α-Al2O3 (R-3c, No. 167), C–Ga complex (C(Al)–Ga(Al)), charge 0, spin 1/2, about C1 symmetry, nucleus: O with 1 C at 1.38 Å, 2 Al at 1.95 to 2.15 Å and 1 Ga at 2.23 Å, 1.38 Å from the atom with the most spin by r2SCAN on HSE06 geometries (remark: this charge is never the stable one; in a test radical the isotropic part was over 25% off the all-electron value) -> isotropic ¹⁷O hyperfine coupling a -21.9 MHz, axial ¹⁷O hyperfine coupling b (A∥ = a + 2b) -13.5 MHz
HfZrO4 (Pc), Ag on Hf's site, polar orthorhombic phase, Hf and Zr in alternate (001) planes, charge 0, spin 1/2, about C1 symmetry, nucleus: O with 2 Zr at 2.09 to 2.10 Å, 1 O at 2.20 Å, 1 Ag at 2.53 Å and 1 Hf at 2.69 Å, with the most spin by PBEsol on HSE06 geometries -> isotropic ¹⁷O hyperfine coupling a -23.6 MHz, axial ¹⁷O hyperfine coupling b (A∥ = a + 2b) -72.4 MHz, quadrupole coupling eQVzz/h of ¹⁷O -7.59 MHz, net spin on the atom (in its Voronoi cell) 0.459 electrons
monoclinic ZrO2, Os dopant on a Zr site (Os(Zr)), charge 0, spin 1, about C1 symmetry, nucleus: O with 3 Zr at 2.07 to 2.15 Å, 2.81 Å from the atom with the most spin by HSE -> isotropic ¹⁷O hyperfine coupling a -7.52 MHz, axial ¹⁷O hyperfine coupling b (A∥ = a + 2b) -2.15 MHz, quadrupole coupling eQVzz/h of ¹⁷O 1.76 MHz, field-gradient asymmetry η 0.37, net spin on the atom (in its Voronoi cell) 0.029 electrons, net s spin on the atom (in its PAW sphere) 0.002 electrons
monoclinic Ga2O3, Ca–Zn complex (Ca(Ga)–Zn(Ga)), charge -1, spin 1/2, on the Ga site with 4 O at a mean 1.84 Å and the Ga site with 6 O at a mean 2.00 Å, about C1 symmetry, nucleus: O with 1 Ga at 1.86 Å, 1 Zn at 1.97 Å and 1 Ca at 2.24 Å, with the most spin by r2SCAN on HSE06 geometries (remark: in a test radical the isotropic part was over 25% off the all-electron value) -> isotropic ¹⁷O hyperfine coupling a -96.7 MHz, axial ¹⁷O hyperfine coupling b (A∥ = a + 2b) -109 MHz
monoclinic HfO2 (P21/c), Y on Hf's site next to Zr on Hf's site, charge +1, spin 1, about C1 symmetry, nucleus: O with 3 Hf at 2.08 to 2.36 Å and 1 O at 2.27 Å, 2.67 Å from the atom with the most spin by DD-PBE0 on HSE06 geometries -> isotropic ¹⁷O hyperfine coupling a -31.4 MHz, axial ¹⁷O hyperfine coupling b (A∥ = a + 2b) -33.5 MHz, quadrupole coupling eQVzz/h of ¹⁷O -7.10 MHz, net spin on the atom (in its Voronoi cell) 0.505 electrons
alpha-quartz SiO2 (P3221), Hf on Si's site next to S on O's site, charge +1, spin 1/2, about C1 symmetry, nucleus: O with 1 Si at 1.61 Å and 1 Hf at 1.89 Å, 2.9 Å from the atom with the most spin by r2SCAN on HSE06 geometries (remark: in a test radical the isotropic part was over 25% off the all-electron value) -> isotropic ¹⁷O hyperfine coupling a -4.60 MHz, axial ¹⁷O hyperfine coupling b (A∥ = a + 2b) -3.38 MHz
bixbyite Y2O3, N–vacancy complex (N(O)–V(Y)), charge +1, spin 1/2, on the Y site with 6 O at a mean 2.28 Å, about C1 symmetry, nucleus: O with 4 Y at 2.23 to 2.33 Å, 3.14 Å from the atom with the most spin by PBEsol on HSE06 geometries -> isotropic ¹⁷O hyperfine coupling a -1.96 MHz, axial ¹⁷O hyperfine coupling b (A∥ = a + 2b) -1.23 MHz, quadrupole coupling eQVzz/h of ¹⁷O -0.61 MHz, net spin on the atom (in its Voronoi cell) 0.009 electrons
tetragonal SrTiO3 (I4/mcm), Mo on Ti's site, charge +1, spin 1/2, about C1 symmetry, nucleus: O with 1 Ti at 1.91 Å, 1 Mo at 2.02 Å and 2 Sr at 2.71 to 2.74 Å, 2.02 Å from the atom with the most spin by PBEsol on HSE06 geometries (remark: some of the distortion may be the host's own) -> isotropic ¹⁷O hyperfine coupling a 3.00 MHz, axial ¹⁷O hyperfine coupling b (A∥ = a + 2b) -2.47 MHz, quadrupole coupling eQVzz/h of ¹⁷O -1.20 MHz, net spin on the atom (in its Voronoi cell) 0.028 electrons
rock-salt MgO, Ti–vacancy complex (Ti(Mg)–V(O)), charge -1, spin 3/2, about C4v symmetry, nucleus: O with 5 Mg at 2.07 to 2.09 Å and 1 Ti at 2.36 Å, 2.36 Å from the atom with the most spin by r2SCAN on HSE06 geometries (remark: in a test radical the isotropic part was over 25% off the all-electron value) -> isotropic ¹⁷O hyperfine coupling a -0.63 MHz, axial ¹⁷O hyperfine coupling b (A∥ = a + 2b) 0.07 MHz
B4 ZnO, Cu–Ga complex (Cu(Zn)–Ga(Zn)), charge +1, spin 1/2, about C1 symmetry, nucleus: O with 1 Cu at 1.91 Å and 3 Zn at 1.98 to 1.99 Å, 1.91 Å from the atom with the most spin by r2SCAN on HSE06 geometries (remark: in a test radical the isotropic part was over 25% off the all-electron value) -> isotropic ¹⁷O hyperfine coupling a -45.2 MHz, axial ¹⁷O hyperfine coupling b (A∥ = a + 2b) -21.1 MHz
hexagonal La2O3 (P-3m1), Zr on La's site next to interstitial O, charge 0, spin 1/2, about Cs symmetry, nucleus: O with 1 O at 2.12 Å and 5 La at 2.42 to 2.99 Å, with the most spin by DD-PBE0 on HSE06 geometries (remark: this charge is never the stable one) -> isotropic ¹⁷O hyperfine coupling a -100 MHz, axial ¹⁷O hyperfine coupling b (A∥ = a + 2b) -77.0 MHz, quadrupole coupling eQVzz/h of ¹⁷O -7.88 MHz, net spin on the atom (in its Voronoi cell) 0.496 electrons
HfSiO4 (I41/amd), Al on Si's site next to B on Si's site, charge -1, spin 1/2, about Cs symmetry, nucleus: O with 1 B at 1.45 Å and 2 Hf at 2.13 to 2.25 Å, 2.5 Å from the atom with the most spin, mean of 2 alike by DD-PBE0 on HSE06 geometries -> isotropic ¹⁷O hyperfine coupling a -3.91 MHz, axial ¹⁷O hyperfine coupling b (A∥ = a + 2b) -7.28 MHz, quadrupole coupling eQVzz/h of ¹⁷O -4.12 MHz, net spin on the atom (in its Voronoi cell) 0.040 electrons